entrance-channel complex of the protolysis InF3(g) + CH3C(O)OH(g) → In(CH3C(O)O)F2(g) + HF(g), spin multiplicity 1 by ωB97M-V//ωB97X-D3(BJ) (remark: not checked against measurements) -> H − H(separated reactants) at 298 K -152.6 kJ/mol
step Al(CH3)Cl2* → AlCl2* + CH3* on the (001) surface of η2-CuAl (b < c < a) with Al/Cu termination by harmonic transition-state theory on rev-vdW-DF2 (remark: this method missed its lab check on barriers) -> log10 k_fwd (s⁻¹) at 200 °C 5.8, log10 k_fwd (s⁻¹) at 300 °C 7.0, log10 k_fwd (s⁻¹) at 400 °C 7.8, log10 k_b (s⁻¹ per site, unit coverages) at 300 °C 9.4, reactive sticking coefficient at 300 °C (log10) 0.0
NbAl3 (space group I4/mmm), Zn migration by the vacancy mechanism, on Al's site, paired with a vacancy of Al by RPBE on r²SCAN geometries (remark: not checked against measurements) -> solute–vacancy binding energy (positive = attractive) -0.07 eV
surface-fluorinated β-Ga2O3(010), 11.6 F nm⁻², reaction Ga(NH2)2* + F* → Ga vacancy + GaF(NH2)2(g) at a top Ga atom (originally bonded to 3 F and 2 O), surface unit cell of 1.37 nm² by r²SCAN+rVV10 (remark: not checked against measurements; the surface is metastable, as it has a lower form) -> etch product desorption energy 6.22 eV
orthorhombic N2OSi2 (space group Cmc2_1), (C_N + O_N) complex, q = +1, S = 1/2, approximately C1 symmetry by PBEsol on HSE06 geometries -> sum of C atomic spin populations 0.73 electrons, sum of N atomic spin populations 0.13 electrons, sum of O atomic spin populations 0.08 electrons, sum of Si atomic spin populations 0.06 electrons
amorphous multicomponent oxide with In, Ga and Zn cations in a mole ratio of 5:1:3, O atom (bonded to 3 In and 1 Zn; 2.56 Å from the defect) at interstitial H (charge +1; as a hydroxyl; nearest metals Zn at 2.3 Å, Zn at 2.4 Å, Zn at 2.6 Å, In at 2.8 Å and Zn at 3.0 Å) by LAK on r²SCAN geometries (remark: such values missed their lab check; a learned potential made the glass) -> electric quadrupole coupling constant C_Q of the O-17 nucleus -2.43 MHz
ferroelectric Pca2_1 Hf0.5Zr0.5O2(001) film sandwiched between W(110) electrodes under short-circuit conditions, 8 cation planes thick, ordered alloy, bcc W strained to fit the film, abrupt single-domain model, polarization counted from cubic fluorite, with Ru in place of the metal of the electrode's first plane at its top interface, polarized toward the top interface, at the interface that the polarization points toward by r²SCAN+rVV10 (remark: not checked against measurements; an electrode reconstructed) -> areal density of Zr(film)–Ru(electrode) contacts 15.1 per nm², length of the shortest contact between zirconium in the film and ruthenium in the electrode 2.73 angstrom, average Zr(film)–Ru(electrode) bond length 3.16 angstrom
a-In-Ga-O (cation ratio In:Ga = 2:1), H atom (of a hydroxyl; nearest O at 0.974 and 1.87 Å; its O has In at 2.19 Å (which has 6 O), In at 2.20 Å (6 O), In at 2.34 Å (4 O)) at interstitial H (charge -1; as a hydroxyl; nearest metals In at 2.5 Å, Ga at 2.6 Å, In at 2.6 Å, In at 2.7 Å and In at 3.3 Å) by LAK on r²SCAN geometries (remark: such values missed their lab check, which had only other elements; a learned potential made the glass; metals trap two of the electrons, and in HSE06 such forms are almost never as stable as charge +1) -> ²H quadrupole coupling constant C_Q 0.269 MHz, quadrupolar asymmetry 0.05